With r²SCAN, we obtain for InZr$_4$SiC$_2$(11-20) in P-6m2, No. 187 (5.0 Å thick film) a mean distance to the nearest neighbour of 2.336 Å, a distance between the film's outermost nuclei of 3.257 Å and a shortest distance between two atoms of 2.143 Å.

Calculations on the (10-10) surface of SrCaGe in P-62m (13.9 Å film) with r²SCAN (remark: doubtful) yield a work function of 2.22 eV.

Calculations on the (110) surface of V4MnAl in P4/mmm (4.2 Å film) with HSE06 yield a density of states within about 0.2 eV of the Fermi level of 0.924 states/eV per atom.

With HSE06, we obtain for Si substituting for Ge (4-fold site) in CuZrGe$_2$ in P4/nmm, No. 129 (1 of 16 replaced) a density of states within about 0.4 eV of the Fermi level of 0.315 states/eV per atom.

With PBEsol, we obtain for P substituting for C in W2C in Pbcn (1 in 8) a substitution energy of 2.39 eV.

With TM, we obtain for Mo substituting for Ag in wurtzite-stannite SnHgAg$_2$Se$_4$ (1 of 8 replaced) (remark: doubtful: it includes the strain energy of another functional's geometry) a substitution energy of 1.38 eV.

Calculations on a neutral N vacancy in CuBaN in P4$_2$/mmc, No. 131 (24-atom cell, chemical potentials of the pure elements) with HSE06 (remark: doubtful: it includes the strain energy of another functional's geometry) yield a formation energy of 1.76 eV.

Calculations on Ir$_3$Co$_5$Ru$_4$ in C2, No. 5 with TM (remark: doubtful: it includes the strain energy of another functional's geometry) yield a formation energy of 0.09 eV/atom.

With LDA, we obtain for Ga substituting for Cd in CdCu$_2$SiS$_2$Se$_2$ in C2, No. 5 (1 of 4 replaced) (remark: doubtful) a net spin moment of the cell of 0.000 μB and a largest spin moment on one atom of 0.000 μB.

With PBEsol, we obtain for Cd substituting for Al (site 3 of 3) in Al$_3$Ni$_4$Hf in P4/mmm, No. 123 (1 of 12 replaced) a density of states within about 0.4 eV of the Fermi level of 0.543 states/eV per atom.

With LDA, we obtain for Cr$_3$Mo$_4$(100) in I4/mmm, No. 139 (4.5 Å thick film) (remark: doubtful) a density of states within about 0.2 eV of the Fermi level of 0.978 states/eV per atom.

With PBEsol, we obtain for In$_3$CuPd$_2$ in P4/mmm, No. 123 a volume of 16.9 Å³/atom.